Calculated properties

We ran RPBE//r²SCAN+rVV10 on the reaction Ge2H6(g) → Ge2H5* + H* (dissociative adsorption) at two bonded surface atoms (bare Si and bare Si) on otherwise H-covered Si(110) (1.25 nm² cell) (remark: r2SCAN+rVV10 missed its lab check on barriers; other bonds change too; the product isn't quite the equation's) and found that its ΔE‡_rev is 1.07 eV.